Task: estimate the SOGGA result for a neutral Sc self-interstitial in Cu6Ga5Sc3 [C2/m] (28-atom host supercell).
Answer: density of states within about 0.4 eV of the Fermi level 0.460 states/eV per atom

Task: estimate the HSEsol result for the neutral Ni vacancy in AuInNiRh [F-43m] (32-atom host supercell).
Answer: density of states within about 0.4 eV of the Fermi level 0.291 states/eV per atom

Q: What does DFT-PBEsol give for Sr2CoPtN [P4/mmm]?
A: The density of states within about 0.4 eV of the Fermi level is 0.477 states/eV per atom.

Task: estimate the r²SCAN+SOC result for a neutral W-on-Hf antisite in HfWN [P3m1] (27-atom cell).
Answer: density of states within about 0.4 eV of the Fermi level 0.384 states/eV per atom

Q: What does DFT (r2SCAN) give for SrZn3 [C2/m]?
A: The density of states within about 0.4 eV of the Fermi level is 0.452 states/eV per atom.

Q: What does r²SCAN+rVV10 give for Al4La [I4/mmm]?
A: The density of states within about 0.4 eV of the Fermi level is 0.461 states/eV per atom.

Task: estimate the OFR2 result for C5MoSi3W [Cm].
Answer: density of states within about 0.4 eV of the Fermi level 0.348 states/eV per atom

Task: estimate the DFT (r2SCAN) result for Rh replacing Sn in ζ′-Au5Sn (substitution level 1/4).
Answer: density of states within about 0.4 eV of the Fermi level 0.366 states/eV per atom

Q: What does DFT (r2SCAN) give for Li replacing Au in Au2SbY5 [I4/mcm] (substitution level 1/8)?
A: The density of states within about 0.4 eV of the Fermi level is 0.795 states/eV per atom.

Task: estimate the DFT (LDA) result for the neutral Ir vacancy (next to 6 Ir, 4 Sc and 4 Ti) in Ir4Sc3Ti [P4/mmm] (32-atom host supercell).
Answer: density of states within about 0.4 eV of the Fermi level 0.527 states/eV per atom

Task: estimate the DFT-PBEsol result for O replacing N (site 1 of 3) in Hf4N5Sc [C2/m] (substitution level 1/15).
Answer: density of states within about 0.4 eV of the Fermi level 0.289 states/eV per atom

Task: estimate the DFT (LDA) result for Zr2Nb3Fe [R-3m].
Answer: density of states within about 0.4 eV of the Fermi level 0.962 states/eV per atom